First-principles data

BaNi2Ga [R-3m]; r2SCAN; λe-ph 0.26; Σλ_ν/λ for the three lowest phonon branches (ν = 1–3) 31 %; superconducting Tc 0.00 K; Tc (anisotropic) 0.00 K; electronic heat capacity coefficient renormalised by electron-phonon coupling 5.0 mJ/(K² mol of formula units); DOS at EF summed over both spin channels 0.42 per eV per atom
Ti₇TaC₈ [No. 225]; PBEsol + spin-orbit coupling; λe-ph 0.29; Σλ_ν/λ for the three lowest phonon branches (ν = 1–3) 11 %; superconducting Tc 0.00 K; Tc (anisotropic) 0.00 K; electronic heat capacity coefficient renormalised by electron-phonon coupling 9.2 mJ/(K² mol of formula units); DOS at EF summed over both spin channels 0.19 per eV per atom
WRh₃ [No. 194]; r2SCAN; λe-ph 0.41; Σλ_ν/λ for the three lowest phonon branches (ν = 1–3) 12 %; superconducting Tc 0.49 K; Tc (anisotropic) 0.60 K; McMillan superconducting critical temperature 0.54 K; Allen–Dynes Tc 0.55 K
Hf₃N [No. 182]; PBEsol + spin-orbit coupling; λe-ph 0.19; Σλ_ν/λ for the three lowest phonon branches (ν = 1–3) 27 %; superconducting Tc 0.00 K; Tc (anisotropic) 0.00 K; electronic heat capacity coefficient renormalised by electron-phonon coupling 3.2 mJ/(K² mol of formula units); DOS at EF summed over both spin channels 0.28 per eV per atom
Y2NiIn8 [P4/mmm]; r2SCAN; λe-ph 0.37; Σλ_ν/λ for the three lowest phonon branches (ν = 1–3) 14 %; superconducting Tc 0.10 K; Tc (anisotropic) 0.12 K; McMillan superconducting critical temperature 0.12 K; Allen–Dynes Tc 0.12 K
Pd₅AgP [No. 123]; r2SCAN; λe-ph 0.21; Σλ_ν/λ for the three lowest phonon branches (ν = 1–3) 29 %; superconducting Tc 0.00 K; Tc (anisotropic) 0.00 K; electronic heat capacity coefficient renormalised by electron-phonon coupling 7.5 mJ/(K² mol of formula units); DOS at EF summed over both spin channels 0.38 per eV per atom
Sc₃P₂Te [No. 194]; r2SCAN; λe-ph 0.13; Σλ_ν/λ for the three lowest phonon branches (ν = 1–3) 4 %; superconducting Tc 0.00 K; Tc (anisotropic) 0.00 K; electronic heat capacity coefficient renormalised by electron-phonon coupling 4.3 mJ/(K² mol of formula units); DOS at EF summed over both spin channels 0.27 per eV per atom
EuCo₂Si₂ [No. 139]; PBEsol; electron-phonon mass enhancement parameter λ of minority-spin carriers 0.27; electron–phonon transport coupling constant λtr for minority-spin carriers 0.27